Calculated properties

## Ba2SeH2 (I4/mmm), -0.8% uniaxial strain along [100]
PBEsol results
remark: doubtful: two programs disagree under PBEsol
orientationally averaged effective hole mass (harmonic average): 1.625 m_0

## AlN (aluminum nitride), shear strain of +3% between the [1-100] and [11-20] directions
PBEsol results
remark: doubtful: the result may have an error that comes from the set-up or the analysis
orientationally averaged effective hole mass (harmonic average): 0.689 m_0

## Sr3Ta2O8 (R-3m), +1% uniaxial strain parallel to [1-100]
r2SCAN results
remark: doubtful
orientationally averaged effective hole mass (harmonic average): 2.267 m_0

## MgHg2ZnSe4 (Aem2)
PBEsol results
remark: doubtful
orientationally averaged effective hole mass (harmonic average): 0.122 m_0

## PbGe3SSe3 (Cm)
r2SCAN results
remark: doubtful: it relaxed to a cell whose proportions differ from the given one's by over 8%
orientationally averaged effective hole mass (harmonic average): 0.345 m_0
Hill shear modulus: 18.51 GPa
Young's modulus (Voigt–Reuss–Hill average): 46.82 GPa
Voigt-Reuss-Hill Poisson ratio ν_VRH: 0.265
v_L (polycrystal): 3.159 km/s

## KCs3I4 (Cmmm)
r²SCAN-L results
remark: doubtful
orientationally averaged effective hole mass (harmonic average): 1.312 m_0

## Tl2InBr4Cl (I4mm)
r2SCAN results
remark: doubtful
orientationally averaged effective hole mass (harmonic average): 1.615 m_0

## Ba4CdO5 (I4/m)
PBEsol results
remark: doubtful
orientationally averaged effective hole mass (harmonic average): 1.175 m_0

## Sc2Se2Te (Immm), (001) in-plane biaxial strain of -1%
PBEsol results
remark: doubtful: the gap is so narrow that the bands may be inverted
orientationally averaged effective hole mass (harmonic average): 0.203 m_0

## Bi2Te3 (bismuth telluride) (P2_1/m)
LDA results
orientationally averaged effective hole mass (harmonic average): 0.464 m_0
experiment: Bi2Te3 (R-3m): hole mass 0.2 m_e (300 K)

## Zn2SSe (R3m)
PBEsol+D3 results
orientationally averaged effective hole mass (harmonic average): 0.293 m_0

## C8H5ClN4 (P-1), at 4.5 GPa
r²SCAN+D3(BJ) results
orientationally averaged effective hole mass (harmonic average): 1.161 m_0